{"formula": "LaZnGa intermetallic", "sg": "Pnma, no. 62", "xc": "DFT-LDA", "density [g/cm³]": 7.28, "states at Fermi level [per eV per atom]": 0.37}
{"formula": "Br6 Ge2 Sr1", "sg": "R3, no. 146", "xc": "vdW-DF-cx", "density [g/cm³]": 4.01, "energy above competing phases [meV/atom]": 59}
{"formula": "Cs3Na2Cl5", "sg": "P4/mmm", "xc": "r2SCAN+rVV10", "density [g/cm³]": 2.99, "energy above competing phases [meV/atom]": 121, "cohesive energy [eV/atom]": 3.26}
{"formula": "Nb4O5", "sg": "Cmmm", "case": "no spin", "xc": "r2SCAN meta-GGA", "density [g/cm³]": 6.76, "cohesive energy [eV/atom]": 6.83, "states at Fermi level [per eV per atom]": 0.245}
{"formula": "Mg2Re2Si2C", "sg": "I4/mmm", "xc": "r2SCAN meta-GGA", "density [g/cm³]": 7.43, "cohesive energy [eV/atom]": 5.03, "states at Fermi level [per eV per atom]": 0.45}
{"formula": "technetium arsenide TcAs", "sg": "Pnma, no. 62", "xc": "r2SCAN+rVV10", "density [g/cm³]": 9.48, "cohesive energy [eV/atom]": 5.12, "states at Fermi level [per eV per atom]": 0.88}
{"formula": "cesium palladium gold chloride CsPdAuCl₆", "sg": "F-43m, no. 216", "xc": "r2SCAN+rVV10", "density [g/cm³]": 4.49, "energy above competing phases [meV/atom]": 122, "cohesive energy [eV/atom]": 2.80, "states at Fermi level [per eV per atom]": 0.24}
{"formula": "La1 Mn1 O1 P1", "sg": "P4/nmm, no. 129", "xc": "r2SCAN meta-GGA", "density [g/cm³]": 5.49, "cohesive energy [eV/atom]": 5.58}
{"formula": "Co1 Sb1 Si1", "sg": "Pmn2₁, no. 31", "xc": "r2SCAN meta-GGA", "density [g/cm³]": 6.94, "energy above competing phases [meV/atom]": 355, "cohesive energy [eV/atom]": 3.94, "states at Fermi level [per eV per atom]": 0.35}
{"formula": "Fe2ThPaN4", "sg": "P4/mmm", "xc": "r2SCAN meta-GGA", "density [g/cm³]": 10.64, "energy above competing phases [meV/atom]": 74, "cohesive energy [eV/atom]": 6.27, "states at Fermi level [per eV per atom]": 0.41}
{"formula": "GaAlGe2Te2", "sg": "P-3m1", "xc": "r2SCAN meta-GGA", "density [g/cm³]": 4.75, "energy above competing phases [meV/atom]": 5, "cohesive energy [eV/atom]": 3.44}
{"formula": "CdVBr4", "sg": "P2/m", "xc": "r2SCAN meta-GGA", "density [g/cm³]": 4.63, "energy above competing phases [meV/atom]": 6, "cohesive energy [eV/atom]": 3.02}
{"formula": "NiMn(CO3)2", "sg": "R-3", "xc": "r2SCAN+U", "density [g/cm³]": 4.02, "energy above competing phases [meV/atom]": 1}
{"formula": "B3 Cs1 O5", "sg": "Fdd2, no. 43", "xc": "r2SCAN meta-GGA", "density [g/cm³]": 3.12, "energy above competing phases [meV/atom]": 34, "cohesive energy [eV/atom]": 6.28, "experiment": "B3 Cs1 O5 (P212121): density = 3.357 g/cm³ (single crystal)"}
{"formula": "BaAg2TiSe4", "sg": "P2/c", "xc": "r2SCAN meta-GGA", "density [g/cm³]": 4.98, "cohesive energy [eV/atom]": 3.96}
{"formula": "tantalum osmium beryllium silicide Ta₃Os₃Be₂Si", "sg": "P-62m, no. 189", "xc": "r2SCAN meta-GGA", "density [g/cm³]": 15.51, "energy above competing phases [meV/atom]": 122, "cohesive energy [eV/atom]": 7.18, "states at Fermi level [per eV per atom]": 0.45}
{"formula": "GdPd₂Bi intermetallic", "sg": "I4/mmm, no. 139", "xc": "r2SCAN meta-GGA", "density [g/cm³]": 11.58, "cohesive energy [eV/atom]": 4.36, "states at Fermi level [per eV per atom]": 0.262}
{"formula": "Cl1 Ga1 O3 Sr2", "sg": "P4/nmm, no. 129", "case": "no spin", "xc": "r2SCAN+U", "density [g/cm³]": 4.98}
{"formula": "lutetium rhodium boride LuRh₃B", "sg": "Pm-3m, no. 221", "xc": "r2SCAN meta-GGA", "density [g/cm³]": 11.56, "energy above competing phases [meV/atom]": -53, "cohesive energy [eV/atom]": 6.22, "states at Fermi level [per eV per atom]": 0.62}
{"formula": "tungsten osmium boride W₂OsB₂", "sg": "Pnnm, no. 58", "xc": "r2SCAN meta-GGA", "density [g/cm³]": 17.25, "energy above competing phases [meV/atom]": 33, "cohesive energy [eV/atom]": 7.56, "states at Fermi level [per eV per atom]": 0.48}
{"formula": "KOH·2H2O", "sg": "Pmc21", "xc": "r2SCAN+rVV10", "density [g/cm³]": 1.83, "energy above competing phases [meV/atom]": 13, "cohesive energy [eV/atom]": 3.59}
{"formula": "CuTaMo2S6", "sg": "P63/mcm", "xc": "DFT (PBE)", "density [g/cm³]": 6.01, "energy above competing phases [meV/atom]": 38, "cohesive energy [eV/atom]": 5.10}
{"formula": "sodium cobalt oxide Na₄CoO₄", "sg": "P2₁2₁2₁, no. 19", "xc": "r2SCAN meta-GGA", "density [g/cm³]": 3.12, "energy above competing phases [meV/atom]": 35, "cohesive energy [eV/atom]": 3.75, "experiment": "Na4CoO4 (triclinic, P-1): density = 2.87 g/cm³ (directly measured, not X-ray density)"}
{"formula": "thallium copper hafnium sulfide TlCuHfS₃", "sg": "Cmcm, no. 63", "xc": "r2SCAN meta-GGA", "density [g/cm³]": 7.00, "energy above competing phases [meV/atom]": -66, "cohesive energy [eV/atom]": 4.70}
{"formula": "La2O2Se", "sg": "P-3m1", "xc": "r2SCAN+rVV10", "density [g/cm³]": 6.27, "energy above competing phases [meV/atom]": -113, "cohesive energy [eV/atom]": 6.80}
{"formula": "silver iron chloride AgFeCl₆", "sg": "P-1, no. 2", "xc": "r2SCAN+U+rVV10", "density [g/cm³]": 3.25, "energy above competing phases [meV/atom]": 75}
{"formula": "potassium iron sulfide KFeS₂", "sg": "I-42d, no. 122", "xc": "DFT (PBE)", "density [g/cm³]": 2.57, "cohesive energy [eV/atom]": 3.76, "experiment": "KFeS2 (C2/c): density = 2.563 g/cm³"}
{"formula": "lutetium manganese oxide Lu₂Mn₃O₆", "sg": "P-1, no. 2", "xc": "r2SCAN+U", "density [g/cm³]": 7.04, "energy above competing phases [meV/atom]": 96}
{"formula": "cesium cadmium arsenide CsCdAs", "sg": "Cmcm, no. 63", "xc": "r2SCAN+rVV10", "density [g/cm³]": 5.40, "energy above competing phases [meV/atom]": 35, "cohesive energy [eV/atom]": 2.26}
{"formula": "calcium aluminum silicide CaAlSi", "sg": "C2/m, no. 12", "xc": "r2SCAN meta-GGA", "density [g/cm³]": 2.23, "energy above competing phases [meV/atom]": 43, "cohesive energy [eV/atom]": 3.85, "states at Fermi level [per eV per atom]": 0.03}
{"formula": "LiCoPdF6", "sg": "P42nm", "xc": "r2SCAN meta-GGA", "density [g/cm³]": 4.56, "cohesive energy [eV/atom]": 3.90}
{"formula": "Cs₂NaCmCl₆", "sg": "Fm-3m, no. 225", "xc": "r2SCAN meta-GGA", "density [g/cm³]": 3.87, "energy above competing phases [meV/atom]": -17, "cohesive energy [eV/atom]": 3.82}